compound & system & functional & remark & energy above the polar orthorhombic phase (Pca2_1) [meV per formula unit] \\
\hline
O-deficient, Be-doped monoclinic Hf₀.₅Zr₀.₅O₂ (P21/c), 3.12% of cation sites holding Be and 1.56% of O sites empty for charge neutrality & 0 GPa, Zr₁₆Hf₁₅BeO₆₃ quasirandom supercell, single configuration & LDA & not checked against measurements & -44.8 \\
P21/c Hf₀.₅Zr₀.₅O₂ co-doped with 3.12% La and 3.12% Y on the cation sublattice, charge-compensated by vacancies on 1.56% of O sites & 0 GPa, Hf₁₅Zr₁₅LaYO₆₃ quasirandom supercell, single configuration & HSE06 on r²SCAN+rVV10 geometries & not checked against measurements & -47.6 \\
tetragonal (P42/nmc) Hf₀.₅Zr₀.₅O₂ doped with 18.8 at.% Ce (cation basis) & 0 GPa, Hf₁₃Zr₁₃Ce₆O₆₄ quasirandom supercell, single configuration & LDA & the same calculation in r2SCAN+rVV10 missed its lab check; the tetragonal cell is distorted, and is tetragonal only on average & -8.0 \\
tetragonal (P42/nmc) Hf₀.₅Zr₀.₅O₂:Sc,F with Sc at a cation-site fraction of 6.25% and F at an anion-site fraction of 3.12% & 0 GPa, Hf₁₅Zr₁₅Sc₂O₆₂F₂ quasirandom supercell, single configuration & HSE06 on r²SCAN+rVV10 geometries & the same calculation in r2SCAN+rVV10 missed its lab check & 56.6 \\